DFT results

Q: What does detailed balance with unit sticking on RPBE//rev-vdW-DF2 give for C6H6 adsorbed on the Rh (111) facet (remark: the same calculation in rev-vdW-DF2 missed its lab check on binding energies; some starts fell apart, so it may be short-lived)?
A: The log10 of the desorption rate constant in s⁻¹ (200 °C) is 11.2, the log10 of the desorption rate constant in s⁻¹ (300 °C) is 12.2 and the log10 of the desorption rate constant in s⁻¹ (400 °C) is 13.0.

Q: What does detailed balance with unit sticking on rev-vdW-DF2 give for Al/Sc-terminated Al3Sc(111) with adsorbed Al(CH3)Cl2 (remark: this method missed its lab check on binding energies)?
A: The log10 of the desorption rate constant in s⁻¹ (200 °C) is -0.7, the log10 of the desorption rate constant in s⁻¹ (300 °C) is 2.3 and the log10 of the desorption rate constant in s⁻¹ (400 °C) is 4.3.

Task: estimate the detailed balance with unit sticking on r²SCAN+rVV10//rev-vdW-DF2 result for AlH(CH3)F adsorbed on the Al-terminated RuAl(100) surface (remark: the same calculation in rev-vdW-DF2 missed its lab check on binding energies).
Answer: log10 of the desorption rate constant in s⁻¹ (200 °C) -9.0, log10 of the desorption rate constant in s⁻¹ (300 °C) -4.3 and log10 of the desorption rate constant in s⁻¹ (400 °C) -1.0

Task: estimate the detailed balance with unit sticking on r²SCAN+rVV10//rev-vdW-DF2 result for atomic Cl on the mixed Ni/Si-terminated NiSi(111) surface (remark: the same calculation in rev-vdW-DF2 missed its lab check on binding energies).
Answer: log10 of the desorption rate constant in s⁻¹ (200 °C) -27.7, log10 of the desorption rate constant in s⁻¹ (300 °C) -20.4 and log10 of the desorption rate constant in s⁻¹ (400 °C) -15.3

Q: What does detailed balance with unit sticking on rev-vdW-DF2 give for Co(Me-amd)2 adsorbed on Co(0001) (Me-amd: N,N'-dimethylacetamidinate) (remark: this method missed its lab check on binding energies)?
A: The log10 of the desorption rate constant in s⁻¹ (200 °C) is -11.3, the log10 of the desorption rate constant in s⁻¹ (300 °C) is -5.0 and the log10 of the desorption rate constant in s⁻¹ (400 °C) is -0.5.

Q: What does detailed balance with unit sticking on optB88-vdW//rev-vdW-DF2 give for chd adsorbed on Si-terminated tetragonal MoSi2(112) (chd: 1,3-cyclohexadiene) (remark: the same calculation in rev-vdW-DF2 missed its lab check on binding energies)?
A: The log10 of the desorption rate constant in s⁻¹ (200 °C) is -2.2, the log10 of the desorption rate constant in s⁻¹ (300 °C) is 1.4 and the log10 of the desorption rate constant in s⁻¹ (400 °C) is 3.9.

Q: What does detailed balance with unit sticking on rev-vdW-DF2 give for SiF(CH3)3 adsorbed on the Pt (111) facet (remark: this method missed its lab check on binding energies)?
A: The log10 of the desorption rate constant in s⁻¹ (200 °C) is 10.6, the log10 of the desorption rate constant in s⁻¹ (300 °C) is 11.3 and the log10 of the desorption rate constant in s⁻¹ (400 °C) is 11.9.

Task: estimate the detailed balance with unit sticking on optB88-vdW//rev-vdW-DF2 result for Co/Si-terminated CoSi(100) with adsorbed O2 (remark: the same calculation in rev-vdW-DF2 missed its lab check on binding energies; some starts fell apart, so it may be short-lived).
Answer: log10 of the desorption rate constant in s⁻¹ (200 °C) -8.4, log10 of the desorption rate constant in s⁻¹ (300 °C) -4.1 and log10 of the desorption rate constant in s⁻¹ (400 °C) -1.0

Q: What does detailed balance with unit sticking on r²SCAN+rVV10//rev-vdW-DF2 give for Cu(iPr-amd) adsorbed on Al-terminated θ-CuAl2(001) (iPr-amd: N,N'-diisopropylacetamidinate) (remark: the same calculation in rev-vdW-DF2 missed its lab check on binding energies)?
A: The log10 of the desorption rate constant in s⁻¹ (200 °C) is -28.8, the log10 of the desorption rate constant in s⁻¹ (300 °C) is -20.3 and the log10 of the desorption rate constant in s⁻¹ (400 °C) is -14.4.

Q: What does detailed balance with unit sticking on rev-vdW-DF2 give for N2 adsorbed on the Mo (111) facet (remark: this method missed its lab check on binding energies)?
A: The log10 of the desorption rate constant in s⁻¹ (200 °C) is 1.6, the log10 of the desorption rate constant in s⁻¹ (300 °C) is 4.1 and the log10 of the desorption rate constant in s⁻¹ (400 °C) is 5.9.

Q: What does detailed balance with unit sticking on optB88-vdW//rev-vdW-DF2 give for CH3Cl adsorbed on the Si-terminated TaSi2(10-12) surface (remark: the same calculation in rev-vdW-DF2 missed its lab check on binding energies)?
A: The log10 of the desorption rate constant in s⁻¹ (200 °C) is 12.1, the log10 of the desorption rate constant in s⁻¹ (300 °C) is 12.6 and the log10 of the desorption rate constant in s⁻¹ (400 °C) is 12.9.

Task: estimate the detailed balance with unit sticking on RPBE//rev-vdW-DF2 result for SiBr2 adsorbed on the Si-terminated Mo5Si3(110) surface (remark: the same calculation in rev-vdW-DF2 missed its lab check on binding energies).
Answer: log10 of the desorption rate constant in s⁻¹ (200 °C) -1.2, log10 of the desorption rate constant in s⁻¹ (300 °C) 2.0 and log10 of the desorption rate constant in s⁻¹ (400 °C) 4.2

Q: What does detailed balance with unit sticking on RPBE//rev-vdW-DF2 give for H2O adsorbed on Si-terminated IrSi(011) (axes b < a < c) (remark: the same calculation in rev-vdW-DF2 missed its lab check on binding energies)?
A: The log10 of the desorption rate constant in s⁻¹ (200 °C) is 12.7, the log10 of the desorption rate constant in s⁻¹ (300 °C) is 13.1 and the log10 of the desorption rate constant in s⁻¹ (400 °C) is 13.4.

Q: What does detailed balance with unit sticking on RPBE//rev-vdW-DF2 give for SiH3OH adsorbed on the W (110) facet (remark: the same calculation in rev-vdW-DF2 missed its lab check on binding energies; some starts fell apart, so it may be short-lived)?
A: The log10 of the desorption rate constant in s⁻¹ (200 °C) is -6.0, the log10 of the desorption rate constant in s⁻¹ (300 °C) is -1.9 and the log10 of the desorption rate constant in s⁻¹ (400 °C) is 0.9.

Q: What does detailed balance with unit sticking on rev-vdW-DF2 give for adsorbed H2O on Si-terminated tetragonal WSi2(112) (remark: this method missed its lab check on binding energies)?
A: The log10 of the desorption rate constant in s⁻¹ (200 °C) is 11.1, the log10 of the desorption rate constant in s⁻¹ (300 °C) is 11.7 and the log10 of the desorption rate constant in s⁻¹ (400 °C) is 12.1.

Q: What does detailed balance with unit sticking on RPBE//rev-vdW-DF2 give for TaCl3(ads) on nitrogen-terminated ε-TaN(10-11) (remark: the same calculation in rev-vdW-DF2 missed its lab check on binding energies; may be bound too weakly, as this method favours another spin)?
A: The log10 of the desorption rate constant in s⁻¹ (200 °C) is -26.1, the log10 of the desorption rate constant in s⁻¹ (300 °C) is -18.5 and the log10 of the desorption rate constant in s⁻¹ (400 °C) is -13.3.